Q: What does OFR2 give for Sc₂RuNi [Fm-3m]?
A: The calculated energy band gap is 0.00 eV.

Q: What does HSE03 give for a neutral vacancy on the Rh sublattice (site 1 of 4) in Nb₂Rh₉Zn [P4/mmm] (cell size N_atoms = 48)?
A: The near-Fermi-level density of states (DOS, window half-width ≈ 0.4 eV) is 0.610 states/eV per atom.

Task: estimate the DFT-PBEsol result for substitutional Sb on the P site in ZnFePO₅ [P-1] (1 out of 4).
Answer: total spin moment m_s of the cell 0.002 Bohr magnetons and largest on-site spin moment 3.537 Bohr magnetons

Task: estimate the rev-vdW-DF2 result for a neutral Pt vacancy in RhPt2B [Pmmn] (32-atom cell).
Answer: near-Fermi-level density of states (DOS, window half-width ≈ 0.4 eV) 0.709 states/eV per atom

Task: estimate the DFT-HSE06 result for antiferroelectric NaCN [Pmmn].
Answer: calculated energy band gap 6.86 eV

Q: What does DFT-r2SCAN give for the BaRhPdSb₂ (100) surface [P4/nmm] (film thickness 9.4 Å)?
A: The γ_surf is 0.75 J/m².

Task: estimate the r2SCAN+rVV10 result for Mg₂Co₃CuO₈ [R3m].
Answer: largest on-site spin moment 0.571 Bohr magnetons

Task: estimate the DFT-r2SCAN result for Sc5ZrRu6 [Immm].
Answer: cell parameter a 4.530 Å, length of lattice vector b 6.418 Å, unit-cell edge length c 13.57 Å, mass per unit volume 7.767 g cm⁻³, mean nearest-neighbour distance 2.763 Å and shortest interatomic distance 2.755 Å

Task: estimate the DFT-HSE06 result for BaSrRu₂O₆ [I-42m].
Answer: magnetization M 0.40 μB per atom

Q: What does DFT-r2SCAN give for the (11-20) surface of ZnNbF6 [P312] (7.5 Å film)?
A: The γ_surf is 0.83 J/m².

Task: estimate the BEEF-vdW result for the (001) surface of MoCo8 [I4/mmm] (3.5 Å film) (remark: doubtful).
Answer: magnetization M 1.28 μB per atom

Task: estimate the r2SCAN+rVV10 result for Mn₂CoS₂O₄ [Cm].
Answer: E_form -1.31 eV atom⁻¹

Q: What does TM give for a neutral vacancy on the Ag sublattice in La₂AgSi [P2₁/m] (cell size N_atoms = 32)?
A: The near-Fermi-level density of states (DOS, window half-width ≈ 0.4 eV) is 1.014 states/eV per atom.

Q: What does DFT-r2SCAN give for NiPO₄ [I4₁md]?
A: The magnetization M is 0.17 μB per atom.

Task: estimate the DFT-r2SCAN result for substitutional Cu on the Ti site in TiO₂-II [Pbcn] (1 out of 8).
Answer: cell parameter a 4.533 Å, length of lattice vector b 5.493 Å, unit-cell edge length c 4.879 Å, ⟨d_NN⟩ (dopant site, 6-fold coordination) 1.945 Å and relative change in volume per atom -0.935 %

Q: What does DFT-r2SCAN give for a neutral vacancy on the Pd sublattice (10-fold site) in LaYPd₄Al₂ [P-6m2] (cell size N_atoms = 32)?
A: The average outward relaxation of the first-neighbor shell around the defect is -0.014 Å and the maximum host-atom displacement Δr_max is 0.114 Å.

Q: What does DFT (LDA) give for substitutional Au on the Si site in beta-NaFeO2-type MgSiN₂ (Au doping level: 12.5%)?
A: The total spin moment m_s of the cell is 3 Bohr magnetons and the largest on-site spin moment is 0.739 Bohr magnetons.

Q: What does DFT-r2SCAN give for the IrRhPd (10-10) surface [P-3m1] (film thickness 4.7 Å)?
A: The workfunction is 5.16 eV.

Task: estimate the DFT-PBEsol result for a neutral Mg-on-Co antisite defect (site 4 of 4) in Mg₃HfCo₈ [P3m1] (cell size N_atoms = 36).
Answer: average outward relaxation of the first-neighbor shell around the defect 0.067 Å and maximum host-atom displacement Δr_max 0.142 Å

Task: estimate the TM result for a slab model of the (010) surface of YPtAg (about 14 Å thick, orientation given in the ordered crystal's axes, with lutetium in place of the outermost yttrium).
Answer: near-Fermi-level density of states (DOS, window half-width ≈ 0.2 eV) 0.429 states/eV per atom

Q: What does DFT-r2SCAN give for substitutional Li on the Au site in Mg₂AuGa₂ [C2/m] (1 out of 6)?
A: The cell parameter a is 10.01 Å, the length of lattice vector b is 3.522 Å, the unit-cell edge length c is 11.16 Å, the ⟨d_NN⟩ (dopant site, 9-fold coordination) is 2.852 Å and the relative change in volume per atom is -0.630 %.

Task: estimate the PET-OMat-S (machine-learned potential) result for a neutral Au-on-Zn antisite in CaAu6Zn6 [P6/mmm] (39-atom cell, from the pure elements).
Answer: formation enthalpy 0.13 eV

Q: What does PET-OMat-S (machine-learned potential) give for BaSrAu4 [P6/mmm]?
A: The softest optical mode frequency at q = 0 (negative if unstable) is 37.31 1/cm.

Task: estimate the DFT-PBEsol result for Pt substituting for Cu in Ca3Cu4Ga4 [I-43m] (1 in 16).
Answer: substitutional energy -1.36 eV

Task: estimate the DFT-HSE06 result for a neutral vacancy on the Hf sublattice in a sheet of HfPtSe₂Te₂ (36-atom supercell, referenced to the pure elements) (remark: doubtful: it includes the strain energy of another functional's geometry).
Answer: formation enthalpy 5.99 eV

Q: What does DFT-PBEsol give for Mg₄Pt₂InAl [P-6m2] (remark: without LO-TO splitting)?
A: The highest phonon wavenumber at q = 0 (without LO–TO splitting) is 308 1/cm.

Q: What does DFT-PBEsol give for a neutral P-on-Ga antisite defect (site 1 of 2) in In₃Ga₂Al₃P₈ [Pm] (32-atom supercell, referenced to the pure elements)?
A: The formation enthalpy is 2.24 eV.

Q: What does WC give for CsRbLiCdF6 [F-43m] (remark: doubtful: it includes the strain energy of another functional's geometry)?
A: The mixing energy relative to Rb₂LiCdF₆ and Cs₂LiCdF₆ in the Fm-3m structure is 3.149 meV atom⁻¹.

Task: estimate the DFT-r2SCAN result for Sn substituting for Bi in Pt5InBi [P4/mmm] (1 in 4).
Answer: near-Fermi-level density of states (DOS, window half-width ≈ 0.4 eV) 0.357 states/eV per atom

Task: estimate the HSE12 result for Mn₂Ag₂AsS₆ [C2/m] (remark: not the ground state).
Answer: magnetization M 0.64 μB per atom

Task: estimate the DFT-r2SCAN result for a neutral H interstitial in CdZn₄S₅ [Cm] (30-atom supercell, referenced to the pure elements).
Answer: formation enthalpy 2.52 eV

Task: estimate the mBEEF result for the (100) surface of SrO3 [Aea2] (11.7 Å film).
Answer: VBM depth below vacuum 4.45 eV